Calculations on InCoMn (I4mm) with LDA yield a V/N of 13.6 Å³ per atom.